triclinic GaC2H6TeI in P1, No. 1 by r2SCAN+rVV10 -> mean atomic volume 15.7 Å³ per atom
NbGe2 in Cmcm by DFT-r2SCAN -> mean atomic volume 16.8 Å³ per atom